Computed values

compound	symmetry	case	theory	remark	workfunction [eV]	experimental value
(0 0 1)-oriented B20 NiSi surface	-	6.8 Å slab	r²SCAN	-	4.65	NiSi (Pnma): work function = 4.84 eV (approximate value)
Sc2Ge2S5	-	Hf substituting for Sc in a sheet, 25% Hf	optB86b-vdW	doubtful	5.09	-
(1 0 0)-oriented TiMoN surface	I-4m2, no. 119	4.2 Å slab	LDA	-	4.08	-
Hg2PI	R3m, no. 160	2D sheet, 3L	vdW-DF-cx	doubtful	3.45	-
WC-type NbN	P-6m2	(11-20) surface, 8.8 Å film	PBE	-	3.63	NbN (phase not stated): work function = 3.92 eV
(0 1 0)-oriented HfTiNbN3 surface	Imm2, no. 44	8.7 Å slab	PBEsol	-	2.78	-
(0 0 1)-oriented NaHg surface	Cmcm, no. 63	10.7 Å slab	r²SCAN	-	2.74	-
(0 0 1)-oriented cubic ScN surface	-	9.0 Å slab	PBEsol	-	3.30	-
(10-10)-oriented 211 MAX phase V2AlC surface	-	10.0 Å slab	r²SCAN	-	3.91	-
ZnCdO2	P4/mmm	(110) surface, 9.0 Å film	PBEsol	-	4.70	-
Pt2Al3	P-3m1	(10-10) surface, 3.6 Å film	PBEsol	-	4.63	-
NiCu4	C2/m	(100) surface, 10.7 Å film	LDA	-	4.99	-
WNb	-	(100) film, about 10 Å thick, with Ni for the outermost Nb	PBE	-	3.83	-
(11-20)-oriented Ge3C surface	R3m, no. 160	5.4 Å slab	PBE	-	4.60	-
Zn	-	thin (0001)-oriented layer, t ≈ 7 Å, outermost Zn atoms replaced with Al	WC	-	3.71	-
(0 0 1)-oriented ullmannite-type PdSbS surface	-	6.3 Å slab	PBE	-	4.78	-
Ni3Sn2Sb2	C2/m	(001) surface, 10.2 Å film	PBEsol	-	4.46	-
(1 1 0)-oriented Re2AlB2 surface	Cmmm, no. 65	11.7 Å slab	PBE	-	4.83	-
(11-20)-oriented TiMoN2 surface	P-6m2, no. 187	7.1 Å slab	LDA	-	3.99	-
(1 0 0)-oriented ReCoB surface	Pnma, no. 62	8.3 Å slab	r²SCAN	-	5.34	-
(0 1 0)-oriented CuAl3 surface	R-3m, no. 166	4.2 Å slab	r²SCAN	-	4.58	-
FeNiSe2	P-3m1	(11-20) surface, 5.4 Å film	r²SCAN	doubtful	4.92	-
(1 1 0)-oriented TiCrN2 surface	P4/mmm, no. 123	8.4 Å slab	LDA	-	3.78	-
(1 0 0)-oriented RhTe2 surface	Pnnm, no. 58	13.5 Å slab	revPBE	-	4.46	-